Compound; Space group; System; Theory; Remark; Result
α-Al2O3; -; C-Y pair (C_Al–Y_Al), charge 0, spin 1/2, about C1 symmetry, nucleus: O with 4 Al at 1.84 to 1.97 Å, 2.54 Å from the atom with the most spin; DD-PBE0 on HSE06 geometries; -; "a_iso(¹⁷O) -6.45 MHz; anisotropic ¹⁷O hyperfine coupling constant b (A∥ = a + 2b) -2.84 MHz; ¹⁷O quadrupolar coupling constant C_Q 2.83 MHz; Voronoi atomic spin population ρ 0.017 electrons"
HfZrO4; Pc; Mg on Hf's site next to W on Hf's site, polar orthorhombic phase, Hf and Zr in alternate (001) planes, charge -2, spin 1, about C1 symmetry, nucleus: O with 1 W at 2.02 Å and 2 Zr at 2.06 to 2.16 Å, 2.02 Å from the atom with the most spin; PBEsol on HSE06 geometries; -; "a_iso(¹⁷O) 1.59 MHz; anisotropic ¹⁷O hyperfine coupling constant b (A∥ = a + 2b) 2.57 MHz; ¹⁷O quadrupolar coupling constant C_Q -2.48 MHz; Voronoi atomic spin population ρ 0.071 electrons"
zircon-type HfSiO4; -; substitutional La on the Hf site (La_Hf), charge +1, spin 1, about C1 symmetry, nucleus: O with 1 Si at 1.65 Å and 2 Hf at 2.16 to 2.29 Å, 2.26 Å from the atom with the most spin; HSE; the defect's images may have set the spin's place; "a_iso(¹⁷O) -26.1 MHz; anisotropic ¹⁷O hyperfine coupling constant b (A∥ = a + 2b) -26.2 MHz; ¹⁷O quadrupolar coupling constant C_Q 3.84 MHz; EFG asymmetry (V_xx − V_yy)/V_zz 0.78; Voronoi atomic spin population ρ 0.311 electrons; atomic s spin population ρ_s (PAW sphere) 0.009 electrons"
monoclinic HfO2; -; La-W pair (La_Hf–W_Hf), charge +2, spin 1/2, about C1 symmetry, nucleus: O with 3 Hf at 2.04 to 2.14 Å, 2.83 Å from the atom with the most spin; DD-PBE0 on HSE06 geometries; -; "a_iso(¹⁷O) -2.55 MHz; anisotropic ¹⁷O hyperfine coupling constant b (A∥ = a + 2b) -2.96 MHz; Voronoi atomic spin population ρ 0.016 electrons"
beta-Ga2O3; -; substitutional K on the Ga site (K_Ga), charge +1, spin 3/2, on the Ga site with 4 O at a mean 1.84 Å, about C1 symmetry, nucleus: O with 2 Ga at 1.86 to 1.88 Å and 1 K at 2.31 Å, 3.84 Å from the atom with the most spin; HSE; a lower, rearranged state exists; "a_iso(¹⁷O) -19.8 MHz; anisotropic ¹⁷O hyperfine coupling constant b (A∥ = a + 2b) -36.2 MHz; Voronoi atomic spin population ρ 0.687 electrons; atomic s spin population ρ_s (PAW sphere) 0.012 electrons; p contribution to the site's PAW-sphere spin magnetisation 0.574 electrons"
monoclinic ZrO2; P21/c, No. 14; Al-H pair (Al_Zr–H_i), charge +1, spin 1/2, about C1 symmetry, nucleus: O with 1 Al at 1.96 Å and 3 Zr at 2.14 to 2.34 Å, 2.7 Å from the atom with the most spin; r²SCAN on HSE06 geometries; "a lower, rearranged state exists; in a test radical the isotropic part was over 25% off the all-electron value"; "a_iso(¹⁷O) -5.11 MHz; anisotropic ¹⁷O hyperfine coupling constant b (A∥ = a + 2b) -5.80 MHz"
alpha-quartz SiO2; P3221; Hf on Si's site next to interstitial O, charge +2, spin 1, about C1 symmetry, nucleus: O with 2 Si at 1.62 Å, 2.78 Å from the atom with the most spin; DD-PBE0 on HSE06 geometries; -; "a_iso(¹⁷O) -2.86 MHz; anisotropic ¹⁷O hyperfine coupling constant b (A∥ = a + 2b) -1.12 MHz; ¹⁷O quadrupolar coupling constant C_Q -5.38 MHz; Voronoi atomic spin population ρ 0.009 electrons"
rock-salt MgO; -; Ga-Ga pair (Ga_Mg–Ga_Mg), charge -1, spin 1/2, about C2h symmetry, nucleus: O with 4 Mg at 1.90 to 2.12 Å and 1 Ga at 2.13 Å, 2.13 Å from the atom with the most spin, mean of 2 alike; HSE; this charge is never the stable one; "a_iso(¹⁷O) 11.5 MHz; anisotropic ¹⁷O hyperfine coupling constant b (A∥ = a + 2b) -9.67 MHz; ¹⁷O quadrupolar coupling constant C_Q 2.88 MHz; EFG asymmetry (V_xx − V_yy)/V_zz 0.11; Voronoi atomic spin population ρ 0.039 electrons; atomic s spin population ρ_s (PAW sphere) -0.001 electrons"
zircon (ZrSiO4); -; oxygen divacancy (Va_O–Va_O), charge +1, spin 1/2, about C2v symmetry, nucleus: O with 1 Si at 1.65 Å and 2 Zr at 2.15 to 2.29 Å, 1.65 Å from the atom with the most spin, mean of 2 alike; HSE; -; "a_iso(¹⁷O) -1.98 MHz; anisotropic ¹⁷O hyperfine coupling constant b (A∥ = a + 2b) -4.59 MHz; ¹⁷O quadrupolar coupling constant C_Q -2.59 MHz; EFG asymmetry (V_xx − V_yy)/V_zz 0.34; Voronoi atomic spin population ρ 0.027 electrons; p contribution to the site's PAW-sphere spin magnetisation 0.019 electrons"
alpha-quartz GeO2; -; F-Y pair (F_O–Y_Ge), charge -1, spin 1/2, about C1 symmetry, nucleus: O with 2 Ge at 1.73 to 1.78 Å, 1.78 Å from the atom with the most spin; r²SCAN on HSE06 geometries; "this charge is never the stable one; in a test radical the isotropic part was over 25% off the all-electron value"; "a_iso(¹⁷O) -62.4 MHz; anisotropic ¹⁷O hyperfine coupling constant b (A∥ = a + 2b) -8.29 MHz"
hexagonal La2O3; -; Hf-vacancy pair (Hf_La–Va_La), charge -1, spin 1/2, about C1 symmetry, nucleus: O with 1 Hf at 2.09 Å, 1 O at 2.20 Å and 2 La at 2.41 to 2.56 Å, part of the defect, 2.2 Å from the atom with the most spin; DD-PBE0 on HSE06 geometries; "this charge is never the stable one; not fully relaxed"; "a_iso(¹⁷O) -66.5 MHz; anisotropic ¹⁷O hyperfine coupling constant b (A∥ = a + 2b) -72.7 MHz; ¹⁷O quadrupolar coupling constant C_Q -7.20 MHz; Voronoi atomic spin population ρ 0.461 electrons"